## YCrB4 in Pbam, temperature: 198, mass of: B, mass: 70.0
Boltzmann equation in r²SCAN, with B's mass set to 70 results
average phonon linewidth-to-frequency ratio at 198 K from the r2SCAN Boltzmann transport equation with the mass of one element modified: 0.09 %
coherence fraction κ_C/(κ_P + κ_C) at 198 K from r2SCAN BTE calculations with one element's mass modified: 0.86 %
four-phonon contribution to the total scattering rate of heat-carrying phonons at 198 K with one element's mass modified (BTE, r2SCAN): 0.70 %
phonon mean free path at 50% cumulative lattice thermal conductivity at 198 K (BTE, r2SCAN, one element's mass changed): 128.1 nm